Computed values

SevenNet-l3i5 (machine-learned potential) predicts that the (010) face of Nb5Ge in No. 65 (6.8 Å thick) has a specific surface energy of 2.17 J/m².
PET-OMat-S (machine-learned potential) predicts that the (001) face of CeAgSi2 in No. 63 (6.2 Å thick) has a specific surface energy of 1.07 J/m².
LDA gives the (001) face of yttrium(III) telluride in No. 70 (19.3 Å thick) (remark: doubtful: it includes the strain energy of another functional's geometry) a specific surface energy of 0.49 J/m².
HSE06 gives the (110) face of Au5Ag4Al in No. 123 (4.2 Å thick) (remark: doubtful: it includes the strain energy of another functional's geometry) a specific surface energy of 0.92 J/m².
rev-vdW-DF2 gives the (100) face of BaIrNiAs2 in No. 119 (10.0 Å thick) (remark: doubtful: it includes the strain energy of another functional's geometry) a specific surface energy of 0.90 J/m².
r²SCAN predicts that the (100) face of SrAgZnSi2 in No. 119 (6.4 Å thick) has a specific surface energy of 1.07 J/m².
r2SCAN+rVV10 gives the (010) face of Be2ZnTe3 in No. 9 (12.2 Å thick) a specific surface energy of 0.52 J/m².
PET-OMat-S (machine-learned potential) predicts that the (110) face of Sr2InSn in No. 225 (5.6 Å thick) has a specific surface energy of 0.41 J/m².
PET-MAD-S 1.6 (machine-learned potential) predicts that the (11-20) surface of PdAg in P-6m2 (7.0 Å film) has a specific surface energy of 1.42 J/m².
PBEsol predicts that the (0001) face of CaAu3Zn3 in No. 176 (4.2 Å thick) has a specific surface energy of 0.94 J/m².
r²SCAN gives the (001) face of BiGaO3 in No. 54 (14.9 Å thick) a specific surface energy of 1.42 J/m².
PET-MAD-S 1.6 (machine-learned potential) gives the (001) face of BaZnSe2 in No. 62 (22.8 Å thick) a specific surface energy of 0.60 J/m².
r2SCAN+D3(BJ) predicts that the (010) surface of GeSiCSn in Pmm2 (16.9 Å film) has a specific surface energy of 1.32 J/m².
r²SCAN gives the (100) face of NbCuAl in No. 107 (5.7 Å thick) a specific surface energy of 2.29 J/m².
PBEsol+D3(BJ) predicts that the (100) face of Ca2CdBi2 in No. 36 (9.5 Å thick) (remark: doubtful: it includes the strain energy of another functional's geometry) has a specific surface energy of 1.00 J/m².
PET-OMat-S (machine-learned potential) predicts that the (110) face of MgRuCoSi in No. 216 (6.2 Å thick) has a specific surface energy of 1.53 J/m².
PBEsol+D3(BJ) predicts that the (101) surface of Ba2Zn in I4/mcm (13.7 Å film) (remark: doubtful: it includes the strain energy of another functional's geometry) has a specific surface energy of 0.58 J/m².
r²SCAN predicts that the (100) face of CsLiMgS2 in No. 119 (6.2 Å thick) has a specific surface energy of 0.69 J/m².
HISS+SOC gives the (110) surface of CaYAuSn in F-43m (7.8 Å film) (remark: doubtful: it includes the strain energy of another functional's geometry) a specific surface energy of 0.74 J/m².
rigid-ion Morse (force field) gives the (100) face of K2NiF4-type strontium orthotitanate (5.8 Å thick) a specific surface energy of 1.10 J/m².
vdW-DF-cx gives the (110) surface of Ta3W2Mo in P4/mmm (9.1 Å film) (remark: doubtful: it includes the strain energy of another functional's geometry) a specific surface energy of 3.36 J/m².
r²SCAN gives the (100) surface of CuInTe2 in Pmn21 (4.4 Å film) a specific surface energy of 0.26 J/m².
SevenNet-0 (machine-learned potential) predicts that the (10-10) surface of U2Ni3Al in P63/mmc (8.9 Å film) has a specific surface energy of 1.50 J/m².
r²SCAN predicts that the (010) surface of Ta3NbV in C2/m (6.8 Å film) has a specific surface energy of 2.49 J/m².
MACE-MPA-0 (machine-learned potential) gives the (110) surface of WMo2Cr in F-43m (6.5 Å film) a specific surface energy of 2.86 J/m².
MS-PBEl gives the (100) face of WPt3 in No. 59 (9.1 Å thick) (remark: doubtful: it includes the strain energy of another functional's geometry) a specific surface energy of 2.13 J/m².
r²SCAN predicts that the (010) face of rhodium(III) oxide(II) (10.3 Å thick) has a specific surface energy of 2.04 J/m².
HSE06 predicts that the (110) face of HfTe4 in No. 124 (9.2 Å thick) (remark: doubtful: it includes the strain energy of another functional's geometry) has a specific surface energy of 0.03 J/m².
HSE06 predicts that the (110) face of MgTiAu4 in No. 123 (7.2 Å thick) (remark: doubtful: it includes the strain energy of another functional's geometry) has a specific surface energy of 1.10 J/m².
HSE06 predicts that the (100) face of TaGa2Al in No. 139 (7.6 Å thick) (remark: doubtful: it includes the strain energy of another functional's geometry) has a specific surface energy of 1.83 J/m².
r²SCAN gives the (101) face of PtTe in No. 131 (13.6 Å thick) a specific surface energy of 0.57 J/m².
HSE06 gives the (001) surface of Ti2Sn in I4/mmm (9.0 Å film) (remark: doubtful: it includes the strain energy of another functional's geometry) a specific surface energy of 2.74 J/m².